DFT results

## KRaCl₃ (R3̄, #148)
r2SCAN+rVV10 results
distance to the next valence band: 0.00 eV

## K₂GaAlTe₄ (I4̄, #82)
r2SCAN+rVV10 results
distance to the next valence band: 0.74 eV

## Ag₂BeSnSe₄ (I4̄, #82)
r2SCAN+rVV10 results
distance to the next valence band: 0.12 eV

## C₈H₁₄ClN₃O₄S (P2₁, #4)
r2SCAN+rVV10 results
distance to the next valence band: 0.00 eV

## Ac2MgGeO6 (P4/mmm)
r2SCAN meta-GGA results
distance to the next valence band: 0.29 eV

## NaBaBiHfO₆ (F4̄3m, #216)
r2SCAN meta-GGA results
distance to the next valence band: 0.00 eV

## CaBeB₂O₅ (P2₁/c, #14)
r2SCAN meta-GGA results
distance to the next valence band: 0.00 eV

## Sr₂ZnF₆ (P2₁/c, #14)
r2SCAN meta-GGA results
distance to the next valence band: 0.00 eV

## Rb₇NbAs₄ (Pmn2₁, #31)
r2SCAN+rVV10 results
distance to the next valence band: 0.02 eV

## LaScTeO₆ (P3̄1c, #163)
r2SCAN meta-GGA results
distance to the next valence band: 0.00 eV

## HgZnTe₂ (Pmn2₁, #31)
r2SCAN+rVV10 results
distance to the next valence band: 0.13 eV

## Tl₂CdZnF₆ (P4/mmm, #123)
r2SCAN meta-GGA results
distance to the next valence band: 0.06 eV

## Sr₂NH (Fd3̄m, #227)
r2SCAN meta-GGA results
distance to the next valence band: 0.00 eV

## TlSrSeCl (R3m, #160)
r2SCAN+rVV10 results
distance to the next valence band: 0.37 eV

## K₃Tl₅Br₈ (R3̄m, #166)
r2SCAN+rVV10 results
distance to the next valence band: 1.16 eV

## C₁₀H₈Cl₂N₈Zn (Cc, #9)
r2SCAN+rVV10 results
distance to the next valence band: 0.00 eV

## SmDyCF₂ (P3m1, #156)
r2SCAN meta-GGA results
distance to the next valence band: 0.00 eV

## K₃Sc₃HfSe₈ (R3̄m, #166)
r2SCAN+rVV10 results
distance to the next valence band: 0.00 eV

## Sr₂TaN₃ (C2/c, #15)
r2SCAN meta-GGA results
distance to the next valence band: 0.04 eV

## CsNaSi₂O₅ (Pna2₁, #33)
r2SCAN meta-GGA results
distance to the next valence band: 0.00 eV

## Ca₂SnSe₃ (Immm, #71)
r2SCAN+rVV10 results
distance to the next valence band: 1.67 eV

## K₂Ti₄O₉ (C2/m, #12)
r2SCAN meta-GGA results
distance to the next valence band: 0.00 eV

## SmPS (Pnma, #62)
r2SCAN meta-GGA results
distance to the next valence band: 0.00 eV

## TmMoO4Cl (C2/m)
r2SCAN meta-GGA results
distance to the next valence band: 0.25 eV